PBEsol ΔSCF on r2SCAN+rVV10 geometries gives a C atom (bonded to O and Co; C-O 1.16 Å, C-Co 1.72 Å) of intact adsorbed dicobalt hexacarbonyl tert-butylacetylene on bare amorphous InGaZnO4 (coverage 0.86 per nm²) (remark: not checked against measurements; one small patch, and a learned potential made the glass; less sure, as electrons probably drifted into a level that the hole pulls down) a core-level C 1s binding-energy shift (relative to C bonded to O and Co in gaseous CCTBA) of -0.19 eV.